indium phosphide (F-43m), substitutional N on the P site at the P-core 90° Shockley partial, Burgers vector 1/6⟨112⟩, line along ⟨110⟩, glide plane (111), core structure: glide set, with the double-period reconstruction, one defect per 16.7 Å of line by r²SCAN -> shortest interatomic distance to N at the core in charge state 0 2.19 Å, Loewdin partial charge of the nitrogen atom at the dislocation core, for overall defect charge 0 -0.83 e, distance from the dislocation core center to the most stable site, q = 0 4.2 Å, Voronoi excess volume, before segregation, of its most favourable core site at charge 0 -5.9 %
molybdenum disulfide (P6$_3$/mmc), 2H polytype, pure shear stress on the (0001) plane in the [2-1-10] direction by optB88-vdW (remark: the same calculation in r2SCAN+rVV10 missed its lab check) -> ideal shear strength (first maximum of the true stress) 0.55 GPa
the first intermediate in the aqueous cleavage of the Si-Si bond of SiF-Si at a corner of a ten-atom cage cut from silicon and capped with H, as on a (111) face (a cluster model of silicon) by F⁻ with NH4⁺, 3 further explicit waters, etchant at 1 mol/L, its parts already together, associative path; at this point: adduct by ωB97M-V/SMD//B3LYP-D4 -> Wiberg bond order (WBO) of the silicon–silicon bond to the leaving group 0.93, charge of the central Si in Knizia's intrinsic atomic orbital scheme 0.82 e, IAO partial charge of the leaving silicon atom 0.16 e
amorphous Ga-Zn mixed oxide with a molar Ga-to-Zn ratio of 5:1, O atom (neighbours Ga at 1.86 Å (which has 4 O), Ga at 1.87 Å (5 O), Ga at 1.87 Å (5 O)), defect-free, melt-quenched sample 1, broadened by 1 eV, energy scale aligned to the experimental peak of ZnO by LAK with a full core hole on r2SCAN geometries (remark: not checked against measurements; a learned potential made the glass) -> oxygen K-edge photoabsorption cross section at peak 1 of 3 1.17 Mb, absolute height of the 2nd of 3 peaks in the oxygen K-edge absorption spectrum 1.22 Mb, peak absorption cross section σ$_{peak}$ at the oxygen K edge (3rd peak out of 3) 0.39 Mb